First-principles data

Compound & System & Theory & Remark & Result \\
\hline
SiO$_2$ on a 4H-SiC(1$\bar{1}$00) substrate & C atom (bonded to 4 Si at 1.86 to 1.95 Å; 3.1 Å from the defect's centre; 3.7 Å into the 4H-SiC from the interface) at a C vacancy (charge +2; 5.6 Å into the 4H-SiC from the interface) in a stack & PBEsol ΔSCF on HSE06 geometries & atoms' shifts narrowly missed their lab check; one small model of the interface & C 1s binding energy minus its average over interior sites of the 4H-SiC without the defect 0.90 eV; initial-state component of the C 1s binding-energy shift, referenced to the average peak position inside pristine 4H-SiC 1.04 eV; total minus initial-state C 1s core-level shift, both referenced to the mean line inside defect-free 4H-SiC -0.14 eV \\
amorphous SiC:H with a hydrogen content of 42 at.% (simulation cell Si$_{40}$C$_{44}$H$_{60}$) & reaction Si-Si + H2S → Si-SH + H-Si of one molecule with one Si-Si bond, selected typical bond: 2.47 Å, target Si coordination: 3 C and 1 Si, leaving Si coordination: 3 C and 1 Si, angles to the bond at the leaving atom: 101°, 110°, 119° & r2SCAN+rVV10 & barely checked against measurements; the glass is a bond-switching model; probably about 0.2 eV too low, to judge by coupled cluster on molecules & E(TS) − E(free molecule) − E(empty glass) 2.66 eV; transition-state energy above the molecule's lowest state beside the bond 0.58 eV \\